First-principles data

* Nb$_{10}$TiFeCa$_8$Tl$_4$O$_{39}$ (P1, no. 1): r²SCAN+U energy of formation -2.92 eV per atom